First-principles data

Ta₂MoRh₉ (P4/mmm), neutral Mo_Ta, 48 atoms/cell / r2SCAN+SOC / density of states within about 0.4 eV of the Fermi energy 0.622 states/eV per atom
Na₂LiTlCl₆ (R3), neutral v_Na (site 2 of 2), 40-atom simulation cell, with respect to the elemental phases / DFT (r2SCAN) / formation energy E_f 5.52 eV
magnesium silicide (010) surface (Pnma), 6.3 Å thick film / DFT-LDA / work function 4.45 eV
Mg₅Si₃ (I4/mcm), Pb_Si (5-fold site), 4.17% Pb doping / DFT (PBEsol) / lattice parameter a 6.776 angstrom / c-axis lattice parameter 13.51 angstrom / average distance from the impurity site to its closest neighbour 2.652 angstrom / volumetric strain based on volume per atom 1.089 %
Li₂MgBr₄ (Cmmm), Au_Mg, sublattice concentration 1/8 / DFT (r2SCAN) / calculated largest spacing between adjacent energy levels near the Fermi level 2.979 eV / calculated occupied-unoccupied gap 0.489 eV
Nb₂Ir₉Rh (P4/mmm) / vdW-DF3-opt1 / density of states within about 0.4 eV of the Fermi energy 0.813 states/eV per atom
ordered AlP₀.₁₂₅As₀.₆₂₅Sb₀.₂₅ (Cm), neutral v_Al (site 5 of 8), 32-atom simulation cell, with respect to the elemental phases / r2SCAN+D3(BJ)-ATM (remark: doubtful) / formation energy E_f 3.07 eV
Rh2CoSe6, (100) film, about 9 Å thick (on the ordered crystal's own axes) / HSEsol+SOC (remark: doubtful: the average over energy may be far from the value at the Fermi level itself, and can even change the other way) / density of states within about 0.2 eV of the Fermi energy 0.559 states/eV per atom
Fe₂Pd₆Au (Fmmm), neutral v_Pd (next to 2 Au, 2 Fe and 8 Pd), 27 atoms/cell / r2SCAN+rVV10 / density of states within about 0.4 eV of the Fermi energy 0.630 states/eV per atom / spin polarization around the Fermi energy -52.80 % / cell spin magnetic moment 25.48 Bohr magnetons / largest atomic spin magnetic moment 3.511 Bohr magnetons
BaSrPt (11-20) surface (P3m1), 4.4 Å thick film / HSE03 (remark: doubtful: the gap is so narrow that the bands may be crossed or inverted) / calculated bandgap 0.06 eV
Zr₂PtNi₃Si₄ (P-4m2), neutral Si_Pt, 40-atom simulation cell, with respect to the elemental phases / MACE-MPA-0 (machine-learned potential) / formation energy E_f 1.77 eV
PtAu3 (P4/mmm), (110) surface, 8.1 Å film / DFT (r2SCAN) / average distance from each atom to its closest neighbor 2.805 angstrom / film thickness t from the outermost nuclear positions 6.215 angstrom / shortest interatomic contact 2.750 angstrom